Relaxed structures from a DFT study of the aqueous oxidation of the Ge-Si bond of Ge(OH)2-Si on an edge of a ten-atom cage cut from silicon and capped with H, as on a (100) face, with Si elsewhere (a cluster model of SiGe) by peracetic acid; 3 further explicit waters, multistep oxidation

They can include metastable forms and fragments. Learned potentials proposed many of the starting structures.

The reactants' complex (2 C, 1 Ge, 26 H, 8 O and 9 Si atoms, singlet), relaxed in B3LYP-D4 in a continuum of water:
46
pbc="F F F"
O -0.147 1.792 -1.034
Ge 0.191 0.461 0.175
O 1.345 1.207 1.381
Si -1.945 -0.112 1.113
Si -3.227 -0.779 -0.736
Si -2.179 -2.568 -1.843
Si -1.928 -4.348 -0.332
Si -0.571 -3.69 1.468
Si -1.587 -1.895 2.594
Si 1.548 -3.081 0.658
Si 1.34 -1.348 -0.908
Si -0.064 -1.975 -2.68
O 2.843 3.004 0.256
O 3.758 2.2 -0.494
C 3.387 2.019 -1.781
C 4.465 1.309 -2.541
O 2.33 2.405 -2.238
O -0.022 2.301 3.409
O -1.828 4.002 2.295
O -2.083 3.553 -0.387
H 0.679 2.112 -1.454
H 0.865 1.633 2.145
H -2.537 1.067 1.797
H -4.575 -1.215 -0.28
H -3.398 0.378 -1.656
H -3.043 -3 -2.98
H -1.31 -5.513 -1.024
H -3.264 -4.767 0.176
H -0.415 -4.829 2.42
H -2.894 -2.338 3.151
H -0.729 -1.44 3.721
H 2.422 -2.639 1.779
H 2.185 -4.26 0.008
H 2.667 -0.878 -1.39
H 0.518 -3.141 -3.4
H -0.184 -0.845 -3.642
H -1.949 3.821 1.327
H 5.007 2.062 -3.136
H 5.173 0.804 -1.872
H 3.999 0.59 -3.229
H 0.536 2.836 3.994
H 2.268 2.301 0.72
H -2.701 3.855 2.689
H -0.679 2.936 3.02
H -2.906 3.088 -0.599
H -1.362 2.928 -0.659

The products' complex (2 C, 1 Ge, 26 H, 8 O and 9 Si atoms, singlet), relaxed in B3LYP-D4 in a continuum of water:
46
pbc="F F F"
O 1.061 -2.726 1.17
Ge 0.801 -1.478 -0.092
O -0.124 -0.167 0.773
Si -0.32 -2.089 -2.11
Si 0.71 -0.771 -3.755
Si 0.205 1.493 -3.399
Si -2.121 1.677 -3.676
Si -3.215 0.592 -1.905
Si -2.617 -1.682 -1.813
Si -2.672 1.742 0.068
Si -0.383 1.457 0.507
Si 0.834 2.354 -1.301
O 2.42 -0.797 -0.411
O 3.404 0.851 1.562
C 2.834 1.432 2.486
C 2.86 2.924 2.645
O 2.177 0.792 3.431
O 2.272 -1.795 3.383
O -1.283 -3.934 1.745
O -2.019 -1.409 2.451
H 0.235 -3.243 1.382
H -1.369 -0.941 1.883
H -0.053 -3.539 -2.301
H 2.173 -1.035 -3.735
H 0.174 -1.169 -5.085
H 0.893 2.287 -4.459
H -2.53 3.109 -3.688
H -2.51 1.073 -4.98
H -4.691 0.641 -2.122
H -3.045 -2.291 -0.526
H -3.315 -2.395 -2.919
H -3.489 1.233 1.204
H -2.977 3.188 -0.119
H 0.011 2.192 1.739
H 0.464 3.799 -1.323
H 2.305 2.264 -1.112
H 2.779 -0.286 0.351
H 1.991 3.283 3.211
H 2.909 3.404 1.659
H 3.773 3.189 3.205
H 1.834 -2.171 2.574
H 2.242 -0.223 3.336
H -1.672 -3.08 2.062
H -1.255 -4.509 2.524
H 3.186 -2.119 3.354
H -2.886 -1.126 2.125

An intermediate (2 C, 1 Ge, 26 H, 8 O and 9 Si atoms, singlet), relaxed in B3LYP-D4 in a continuum of water:
46
pbc="F F F"
O 1.274 0.525 -2.021
Ge -0.412 0.607 -0.365
O -0.354 2.389 -0.839
Si 1.179 -0.353 1.153
Si -0.129 -1.658 2.606
Si -1.448 -3.175 1.386
Si -0.008 -4.587 0.181
Si 1.267 -3.31 -1.323
Si 2.562 -1.811 -0.059
Si -0.22 -2.31 -2.844
Si -1.71 -0.907 -1.7
Si -2.928 -2.179 -0.146
O -1.891 0.891 0.89
O -1.461 1.608 2.066
C -1.719 2.928 2.027
C -1.3 3.59 3.305
O -2.199 3.491 1.06
O -0.093 2.386 -3.594
O 3.358 1.974 -1.084
O 1.752 3.622 0.404
H 0.918 1.043 -2.776
H 0.95 3.215 -0.009
H 1.951 0.694 1.874
H 0.785 -2.461 3.467
H -0.968 -0.816 3.497
H -2.241 -3.992 2.351
H 0.895 -5.306 1.122
H -0.803 -5.604 -0.562
H 2.185 -4.215 -2.076
H 3.34 -2.62 0.922
H 3.536 -1.077 -0.907
H 0.488 -1.587 -3.931
H -1.013 -3.406 -3.47
H -2.592 -0.14 -2.621
H -3.637 -3.275 -0.866
H -3.95 -1.35 0.543
H -1.131 2.836 -0.448
H -0.435 4.234 3.081
H -1.026 2.862 4.078
H -2.122 4.231 3.655
H -0.898 2.035 -4.004
H -0.34 2.557 -2.656
H 2.067 1.04 -1.712
H 2.884 2.587 -0.468
H 1.71 3.359 1.336
H 3.93 1.434 -0.519

An intermediate (2 C, 1 Ge, 26 H, 8 O and 9 Si atoms, singlet), relaxed in B3LYP-D4 in a continuum of water:
46
pbc="F F F"
O -0.999 -2.563 0.445
Ge 0.519 -1.303 0.357
O 1.586 -2.312 -0.717
Si 1.239 -1.31 2.661
Si 3.459 -0.556 2.688
Si 3.511 1.529 1.62
Si 2.244 2.985 2.952
Si -0.006 2.329 2.825
Si -0.227 0.176 3.734
Si -0.716 2.485 0.587
Si 0.127 0.799 -0.81
Si 2.514 1.387 -0.509
O -1.541 -0.034 -1.188
O -2.296 0.661 -2.209
C -2.326 0.003 -3.374
C -3.085 0.77 -4.414
O -1.799 -1.084 -3.557
O -1.64 -3.356 -1.913
O 1.08 -1.877 -3.445
O -3.062 -1.018 0.866
H -1.827 -2.067 0.756
H 1.927 -3.117 -0.296
H 1.089 -2.704 3.166
H 3.932 -0.463 4.097
H 4.308 -1.555 1.982
H 4.927 2.002 1.568
H 2.71 2.965 4.367
H 2.367 4.385 2.455
H -0.843 3.256 3.645
H 0.089 0.213 5.189
H -1.622 -0.322 3.58
H -2.207 2.522 0.563
H -0.24 3.81 0.093
H 0.259 1.129 -2.262
H 3.408 0.504 -1.324
H 2.682 2.752 -1.105
H -1.735 -2.536 -2.447
H -3.505 1.702 -4.016
H -2.395 0.995 -5.242
H -3.887 0.127 -4.805
H -2.514 -3.776 -1.927
H -1.248 -2.917 -0.487
H 1.271 -2.105 -2.51
H 0.156 -1.574 -3.44
H -3.007 -0.466 1.662
H -2.679 -0.472 0.139

A reactant or product on its own (1 Ge, 16 H, 3 O and 9 Si atoms, singlet), relaxed in B3LYP-D4 in a continuum of water:
29
pbc="F F F"
O 2.291 2.485 2.026
Ge 0.969 2.399 0.808
O 0.917 4.143 0.389
O 1.694 1.627 -0.644
Si 1.967 0.203 -1.431
Si 2.226 -1.629 0.031
Si 0.232 -2.258 1.104
Si -1.464 -2.62 -0.479
Si -1.788 -0.681 -1.762
Si 0.197 -0.21 -2.922
Si -2.461 1.09 -0.374
Si -1.077 1.366 1.504
Si -0.529 -0.631 2.613
H 2.422 1.642 2.49
H 0.182 4.359 -0.207
H 3.235 0.355 -2.199
H 2.682 -2.787 -0.79
H 3.275 -1.343 1.05
H 0.471 -3.513 1.875
H -2.725 -2.993 0.22
H -1.083 -3.745 -1.378
H -2.891 -0.914 -2.74
H 0.529 -1.392 -3.767
H -0.005 0.961 -3.821
H -3.828 0.807 0.144
H -2.503 2.373 -1.127
H -1.661 2.356 2.449
H 0.49 -0.33 3.654
H -1.764 -1.119 3.286
